Calculated properties

Ca3MgNb2N6 [P1] by DFT-r2SCAN → average distance between Mg and its 5 nearest neighbours 2.319 Å